Calculated properties

When PdPtTe2 in Pmmm is calculated with MS-PBEl, the formation energy per atom is -0.3 eV per atom.

When Zn4S2SeTe in P-4m2 is calculated with r2SCAN+D3(BJ)-ATM, the formation energy per atom is -0.8 eV per atom.